Computed values

[DFT (r2SCAN)] V0.067Be0.933Se [F-43m], random alloy: volume per atom = 17.7 Å³ per atom
[r2SCAN+U] Y2Mo0.75Ti1.25O7 [I41/a], random alloy: volume per atom = 12.0 Å³ per atom